Formula	Case	Functional	Remark	Trap charge state in equilibrium with E_F at E_v of 4H-SiC [e]	Lowest-formation-energy charge state at the 4H-SiC conduction band minimum [e]
C_Si–H complex near the interface between SiO2 and the polar faces of 4H-SiC	d = 0.8 Å into 4H-SiC, interface 1: SiO2/Si-face 4H-SiC(0001)	TASK	one site in one model; shallow levels aren't counted; the passivant doesn't stay bonded at the defect	1	-1